## rhombohedral Au4InP10 (R3m), neutral Au vacancy defect (3-fold site), 30-atom supercell, elemental reference states
PET-OMat-S (machine-learned potential) results
E_form: 1.25 eV

## Fr2BiF6 (P-3m1)
PBEsol results
bulk modulus K: 20 GPa

## Sr2Mg2SiSn (P21/m)
HSE06 results
theoretical band gap Eg: 0.00 eV

## monoclinic ordered La2Br2.5Cl0.5 (C2/m), neutral La vacancy defect (next to 4 Br and 2 Cl), 30 atoms/cell
TM results
mean density of states in a window of roughly ±0.4 eV centred on EF: 0.453 states/eV per atom

## YMn2GeSi (I4mm), (100) surface, 5.8 Å film
r²SCAN results
mean density of states in a window of roughly ±0.2 eV centred on EF: 0.661 states/eV per atom
spin polarization ratio near the Fermi energy: -17.19 %
highest spin magnetic moment among all atomic sites: 3.439 μ_B

## YRuGa5 (P4/mmm), Fe substituting for Ru, 1 in 4
HSE06 results
substitution energy E_sub: 2.42 eV

## triclinic ordered Sn0.25Ge0.75Se0.125Te0.875 (P1), neutral Sn self-interstitial, 32 atoms/cell
PBEsol results
theoretical E_LUMO − E_HOMO: 0.000 eV

## monoclinic K2SrThSe4 (P2/m), substitutional Ce impurity at the Th site, 1/4 substitution
r²SCAN results
substitution energy E_sub: 0.68 eV

## cubic Hf2C(110) slab (Fd-3m), 8.1 Å thick
r2SCAN+SOC results
theoretical band gap Eg: 0.00 eV

## hexagonal Ti6CuAlGa (P-6)
PBEsol results
bulk modulus K: 130 GPa

## triclinic CuAg3Cd2Ge2Se4Te4 (P1)
PET-MAD-S 1.6+D3(BJ) (machine-learned potential) results
bulk modulus K: 47 GPa

## tetragonal Ca2Ru2O7 (I4_1/amd), substitutional In impurity at the Ru site, 1/8 substitution
r²SCAN results
a-axis length: 7.240 Å
cell length c: 10.25 Å
average distance from the dopant site to its 6 nearest neighbors: 2.126 Å
volumetric strain based on volume per atom: 1.877 %

## B19 TiAu martensite(100) slab, 9.2 Å thick
AM05 results
remark: doubtful: it includes the strain energy of another functional's geometry
surface formation energy: 1.92 J/m²

## tetragonal Au2AgZn(110) slab (P4/mmm), 4.2 Å thick
HSE06 results
mean density of states in a window of roughly ±0.2 eV centred on EF: 0.197 states/eV per atom

## A15 V3Au, substitutional Mg impurity at the Au site, 1/8 substitution
HSE06 results
mean density of states in a window of roughly ±0.4 eV centred on EF: 0.746 states/eV per atom

## tetragonal ordered Ba0.5Ca0.5TaO3 (P4/mmm), neutral Ca vacancy defect, 40-atom supercell, elemental reference states
r2SCAN+D3(BJ)+SOC results
remark: doubtful
E_form: 0.86 eV

## monoclinic VTeI (P2_1/m), sheet, 1L
HSE06+D3 results
net spin moment: 0.67 Bohr magnetons per atom

## tetragonal Mg2ScPd3 (P4/mmm), neutral Pd vacancy defect (next to 4 Mg, 6 Pd and 4 Sc), 24 atoms/cell
WC results
mean density of states in a window of roughly ±0.4 eV centred on EF: 0.477 states/eV per atom

## tetragonal ReSSe (I-4m2), neutral Re vacancy defect, 24-atom supercell, elemental reference states
PET-OMat-S (machine-learned potential) results
E_form: 3.12 eV

## Cs2BeO2 (C2/m)
PBEsol results
atomic volume: 22.2 Å³/atom

## CaPt4Au8 (C2/m), neutral Au vacancy (next to 5 Au, 1 Ca and 4 Pt), 26-atom cell, from the pure elements
PBEsol results
E_form: 0.80 eV

## InBPAs (Pmm2), neutral P-on-As antisite, 32-atom cell
r²SCAN results
mean density of states in a window of roughly ±0.4 eV centred on EF: 0.054 states/eV per atom

## tetragonal BaSrBiF2(100) slab (I4mm), 4.1 Å thick
PBEsol results
average distance from each atom to its closest neighbor: 2.617 Å
z_max − z_min of the slab's atomic positions: 4.383 Å
minimum interatomic distance: 2.372 Å

## orthorhombic AuAg5In2 (Pbam), substitutional Li impurity at the Ag site (site 3 of 3), 1/20 substitution
r²SCAN results
a-axis length: 5.945 Å
unit-cell edge length b: 11.97 Å
cell length c: 4.111 Å
average distance from the dopant site to its 12 nearest neighbors: 2.934 Å
volumetric strain based on volume per atom: -0.403 %

## Ni3N (P6322)
r²SCAN results
mean density of states in a window of roughly ±0.4 eV centred on EF: 0.655 states/eV per atom

## rhombohedral ScHfN2 (R-3m), neutral Hf vacancy defect, 28-atom supercell, elemental reference states
r2SCAN+rVV10 results
remark: doubtful: it includes the strain energy of another functional's geometry
E_form: 3.48 eV

## tetragonal Sc2Cu2Sn(101) slab (P4/mbm), 7.8 Å thick
r²SCAN results
surface formation energy: 1.46 J/m²

## ScBiSb2Se6 (Cm), sheet, 1 layer
HISS results
conduction-band effective mass: 0.20 m_0

## trigonal Mg3Pb3P2TeO14 (P321), substitutional Sb impurity at the P site, 1/4 substitution
r²SCAN results
a-axis length: 8.485 Å
cell length c: 5.253 Å
average distance from the dopant site to its 4 nearest neighbors: 1.872 Å
volumetric strain based on volume per atom: 2.134 %

## tetragonal La2Pd4InGe3 (P-4m2), neutral Pd-on-Ge antisite (4-fold site), 30 atoms/cell
HSEsol results
mean density of states in a window of roughly ±0.4 eV centred on EF: 0.508 states/eV per atom

## TiMnAl2 (P4/mmm)
PBEsol results
formation energy per atom: -0.32 eV per atom

## Hf3VCN3 (Amm2), neutral V vacancy, 32-atom cell
PBEsol results
remark: doubtful
mean density of states in a window of roughly ±0.4 eV centred on EF: 0.295 states/eV per atom
spin polarization ratio near the Fermi energy: 4.50 %
total magnetic moment per cell: 0.216 μ_B
highest spin magnetic moment among all atomic sites: 0.852 μ_B